r2SCAN+rVV10 run on F12Sb2Zn (P-1, triclinic) finished: in-plane effective electron mass m*e,∥ = 0.65 mₑ, n-type DOS effective mass = 0.67 mₑ, CB effective density of states at 300 K = 1.4e+19 cm⁻³, energy of the next conduction band above the lowest one = 1.33 eV, hole effective mass = 11 mₑ, in-plane mh* = 11 mₑ
r2SCAN+rVV10 run on As2O3 (P21, monoclinic) finished: in-plane effective electron mass m*e,∥ = 1.0 mₑ, n-type DOS effective mass = 1.8 mₑ, CB effective density of states at 300 K = 5.9e+19 cm⁻³, energy of the next conduction band above the lowest one = 0.23 eV, hole effective mass = 1.6 mₑ, in-plane mh* = 1.3 mₑ
r2SCAN+rVV10 run on I7Ta3 (Cmce, orthorhombic) finished: in-plane effective electron mass m*e,∥ = 3.3 mₑ, n-type DOS effective mass = 6.0 mₑ, CB effective density of states at 300 K = 3.7e+20 cm⁻³, energy of the next conduction band above the lowest one = 0.00 eV, hole effective mass = 3.6 mₑ, in-plane mh* = 3.7 mₑ
r2SCAN+rVV10 run on AuBiO3 (Pnma, orthorhombic) finished: in-plane effective electron mass m*e,∥ = 1.0 mₑ, n-type DOS effective mass = 2.7 mₑ, CB effective density of states at 300 K = 1.1e+20 cm⁻³, energy of the next conduction band above the lowest one = 0.00 eV, hole effective mass = 3.3 mₑ, in-plane mh* = 2.9 mₑ